crystal; system; functional; remark; result
amorphous In-Ga oxide (In:Ga = 1:2); "H atom (neighbours Ga at 1.58 Å (which has 3 O); nearest O at 2.69 and 2.90 Å) at an O vacancy holding one H (charge 0; as H on metal; the missing O was bonded to 1 In and 2 Ga; nearest metals Ga at 1.7 Å, In at 2.1 Å, Ga at 2.4 Å, In at 3.0 Å and Ga at 3.6 Å)"; HSE06 on r2SCAN geometries; "a learned potential made the glass; it may ionize in a larger cell; this form is never the stable one in HSE06"; spin-up minus spin-down s-electron count in the atomic PAW sphere 0.016 electrons
luzonite Ga3AlAs4; potassium interstitial defect (K_i), ordered alloy, at the chemical-potential limit that minimizes the defect formation energy, μ_K = -0.83 eV referenced to the element; r2SCAN with HSE06 band edges; "a lower state may be missing; not checked against measurements"; "formation energy (charge +1, Fermi level at VBM) 2.54 eV; midgap formation energy 3.37 eV"
EtSH adsorbed on β-Si3N4(0001) with 6.0 Cl and 6.0 NH per nm²; coverage 0.67 per nm², intact; r2SCAN+rVV10; not checked against measurements; adsorption energy, defined as E(adsorbate/surface) − E(surface) − E(free adsorbate) -0.28 eV
bare Cu(100) surface; reaction Ti(NMe2)4 → Ti(NMe2)3* + NMe2* (dissociative adsorption), 1.01 nm² supercell; transition-state theory on rev-vdW-DF2//r2SCAN+rVV10; "r2SCAN+rVV10 missed its lab check on barriers; crowded by its periodic images"; "log k (base 10, s⁻¹) referenced to the adsorbed state, T = 100 °C 5.8; log k (base 10, s⁻¹) referenced to the adsorbed state, T = 200 °C 7.2; log k (base 10, s⁻¹) referenced to the adsorbed state, T = 300 °C 8.2; log k (base 10, s⁻¹) referenced to the adsorbed state, T = 400 °C 8.9"
Si; complex formed by carbon at a substitutional site and a fluorine interstitial defect (C_Si–F_i), μ_tot(q = +1) = 0 μB, μ_tot(q = 0) = 1 μB; DD-r2SCAN; "one charge is never the lowest (negative U); from an extrapolated curve; such values missed their lab check"; "ΔE_rel at q = 0, initial geometry q = +1 0.12 eV; Huang–Rhys factor on the q = 0 potential energy surface, starting from the q = +1 structure 5.0"
amorphous In-Ga-O with In:Ga = 2:1; "O atom (bonded to 3 In and 1 Ga; 2.79 Å from the defect) at an O vacancy holding two H (charge 0; as two H on metals; the missing O was bonded to 2 In and 1 Ga; nearest metals Ga at 1.9 Å, In at 2.0 Å, In at 2.1 Å, In at 3.4 Å and In at 3.8 Å)"; r2SCAN; "such values missed their lab check; a learned potential made the glass; the structure isn't a minimum in HSE06; includes a lasting rearrangement of the glass; the sign means little, as η is near 1"; "C_Q (e²qQ/h) of ¹⁷O -2.89 MHz; quadrupolar asymmetry 0.91"
anatase TiO2(001) ALD starting surface with 4.7 terminal hydroxyls (OH) per nm²; reaction O-H* + TiCp(NMe2)3 → O-Ti(NMe2)3* + CpH (first ligand exchange), 1.28 nm² supercell; r2SCAN+rVV10; -; "ZPE correction to the apparent activation barrier, measured from the separated reactants -0.14 eV; change in zero-point energy from the separated reactants to the separated products -0.07 eV"
initially bare WO3(001) (monoclinic phase), 0.9 O/nm² exchanged, 2 Br in for every O out; removal of one surface atom as WO2Br2(g), 1.08 nm² supercell; r2SCAN+rVV10; "not checked against measurements; an upper bound"; energy required for removal at the least strongly held site found, any ligands being taken from the surface 4.17 eV
pristine Ir(111); band of the symmetric C-H stretch of CH3 bonded to Al and Ir (one mode per cell) at the reacting site before the step Cl* + AlMe2* → AlMe2Cl (earlier: AlMe2Cl monomer dissociates at its bond to Cl), 1.0 nm² surface cell; r2SCAN+rVV10; -; "⟨d⟩ of the stretching bonds 1.100 Å; Cartesian interatomic force constant along the bond 28.5 eV/Å²"
perovskite CaTiO3 with 1 Ca replaced by Nd and 1 Ti by Al in a supercell of 8 formula units; one SQS supercell relaxed to zero stress, P1 symmetry, pseudocubic a ≤ b ≤ c; PBEsol; "not checked against measurements; the perovskite cell's tilts and polarity may come from its cation order; includes local shifts around the defects"; "average a-axis polar displacement of titanium atoms 0.001 Å; average polar displacement of Ti along b 0.001 Å; mean Ti polar displacement ⟨uc⟩ 0.030 Å"
the reaction SiH3N(CH3)2* → N(CH3)2* + SiH3* on Ni-terminated δ-Ni2Si(100) (axes b < a < c) precovered with 2.9 PF3 per nm²; 1.05 nm² cell; harmonic transition-state theory on r2SCAN+rVV10//rev-vdW-DF2; "the same calculation in rev-vdW-DF2 missed its lab check on clean surfaces' barriers; may be too fast, as any rise to the separated fragments isn't counted"; log10(reaction probability per collision from the gas) at 300 °C, site blocking by the layer ignored 0.0
amorphous In-Ga-Zn-O (In:Ga:Zn = 2:1:1); "O atom (bonded to 3 In and 1 Ga; 3.77 Å from the defect) at an O vacancy holding two H (charge 0; as two H on metals; the missing O was bonded to 1 In, 2 Ga and 1 Zn; nearest metals Ga at 1.7 Å, Zn at 1.8 Å, In at 2.2 Å, Ga at 3.1 Å and In at 3.7 Å)"; HSE06 on r2SCAN geometries; "such values missed their lab check; a learned potential made the glass"; C_Q (e²qQ/h) of ¹⁷O 1.78 MHz